DFT results

DFT-HSE06 predicts that an Al atom (bonded to 3 O at 1.83 to 1.84 Å and 1 Al at 2.74 Å; 1.6 Å from the defect's centre; 4.3 Å into the amorphous Al2O3 from the interface at the Si face (0001) of 4H-SiC) at an O vacancy (charge 0; 2.9 Å into the amorphous Al2O3 from the interface at the Si face (0001) of 4H-SiC) in a stack of Al$_{2}$O$_{3}$ on (0001) 4H-SiC (remark: one small model of the interface) has an IAO-derived net atomic charge q(Al) in the ground state of 0.85 e.
DFT-HSE06 predicts that an Al atom (bonded to 4 N at 1.85 to 2.13 Å; 2.0 Å from the defect's centre; 3.3 Å into the Al0.25Ga0.75N from the interface at the Ga face (0001) of GaN) at interstitial H (charge +1; 5.3 Å into the Al0.25Ga0.75N from the interface at the Ga face (0001) of GaN) in a stack of pseudomorphic Al$_{0.25}$Ga$_{0.75}$N/GaN(0001) (remark: one small model of the interface; the alloy is an ordered stand-in) has an IAO-derived net atomic charge q(Al) in the ground state of 1.08 e.
DFT-HSE06 gives an Al atom (bonded to 5 O at 1.82 to 2.06 Å; 2.3 Å from the defect's centre; 5.5 Å into the amorphous Al2O3 from the other interface) at an O vacancy (charge +2; 4.2 Å into the amorphous Al2O3 from the interface) in a stack of amorphous In$_{3}$GaZn$_{2}$O$_{8}$ with an amorphous Al$_{2}$O$_{3}$ overlayer (remark: one small model of the interface; includes a wider rearrangement of the stack; an unsure alignment) an IAO-derived net atomic charge q(Al) in the ground state of 1.34 e.
DFT-HSE06 gives an Al atom (bonded to 3 N at 1.86 to 1.90 Å and 1 Se at 2.38 Å; bonded to the added Se; 1.0 Å into the Al0.25Ga0.75N from the interface at the metal face (0001) of Al0.25Ga0.75N) at an N dangling bond (backed by two Si and one Al) with Se in place of the N (charge +2; 1.4 Å into the amorphous Si3N4 from the interface at the metal face (0001) of Al0.25Ga0.75N) in a stack of polar-oriented Al$_{0.25}$Ga$_{0.75}$N with Si$_{3}$N$_{4}$ overlayers (remark: one small model of the interface; includes a wider rearrangement of the stack; its carriers may lie in a trap of the stack's own; a bond of the stack has broken) an IAO-derived net atomic charge q(Al) in the ground state of 0.96 e.